compound, symmetry, case, method, remark, result
Mg2CrFeAl2O8, Imm2, -, DFT (PBEsol), not the ground state, electronic DOS in a window of about ±0.4 eV centered on the Fermi energy 0.361 states/eV per atom; spin polarization near the Fermi level -5.53 %; polycrystalline shear modulus in the Voigt-Reuss-Hill approximation 66.25 GPa; E_VRH 177.6 GPa; maximum phonon frequency at Γ (simulation cell) 722.2 cm-1; maximum atom-resolved spin moment 3.606 Bohr magnetons
BaRhO₆I, P312, "neutral helium at an interstitial site, 27-atom cell, from the pure elements", r2SCAN meta-GGA, -, defect formation enthalpy ΔH_f 0.20 eV
rhodium zinc antimonide RhZnSb, F4̄3m, -, r2SCAN+D3(BJ), -, electronic DOS in a window of about ±0.2 eV centered on the Fermi energy 0.478 states/eV per atom; average Fermi velocity 8.701 10⁵ m/s
Nb₃Ru intermetallic, P4/mmm, "substitutional molybdenum on the niobium site (next to 8 Nb), 1 in 24", HSE06 hybrid DFT, -, electronic DOS in a window of about ±0.4 eV centered on the Fermi energy 0.442 states/eV per atom
NbW₃S₃Se₅, Cm, "neutral missing selenium atom (site 5 of 5), 24-atom cell, from the pure elements", rVV10, -, defect formation enthalpy ΔH_f 2.42 eV
MnRhPtAl intermetallic, F4̄3m, "(1 1 0) slab, 4.3 Å film", HLE17, -, electronic DOS in a window of about ±0.2 eV centered on the Fermi energy 0.391 states/eV per atom; spin polarization near the Fermi level -8.68 %; maximum atom-resolved spin moment 4.293 Bohr magnetons
Ca₅In₂ intermetallic, C2/c, "neutral indium self-interstitial, 28-atom cell", r2SCAN meta-GGA, -, maximum displacement of a host atom from its unrelaxed position 2.163 Å
(1 1 0)-oriented Ga₂SiSe surface, I4̄2d, 6.0 Å film, DFT-LDA, -, electron affinity (EA) 5.00 eV
zirconium ruthenium oxide Zr₃RuO, Cmcm, "(1 1 0) slab, 6.3 Å film", r2SCAN meta-GGA, -, work function Φ 3.07 eV
BiSbSi₂O₇, C2, -, r2SCAN meta-GGA, -, V/N 13.5 Å³ per atom
Y2Sc4Sn3O2, I4/mmm, "As substituting for Sn (8-fold site), 1 in 9", r2SCAN meta-GGA, -, cell length a 4.368 Å; cell parameter along the c axis 23.95 Å; ⟨d⟩ from the doped site to its 8 NNs 2.868 Å; atomic volume change ΔΩ/Ω_0 -1.667 %
V₄InC₂Sb, P6̄m2, "substitutional zirconium on the vanadium site (site 2 of 2), 1 in 16", DFT (PBEsol), -, ΔE_sub -0.38 eV